Calculations on a germanium monovacancy near the interface of HfO2 with the (001) face of germanium (4-fold Ge-coordinated site in Ge, 4.7 Å away from interface 1, where the upper Ge(001) face meets HfO2) with HSE06 (remark: one site in one model; this method missed its lab check) yield an isotropic 73Ge hyperfine splitting constant of the atom bearing the most spin density, in the +1 charge state of -155.7 MHz.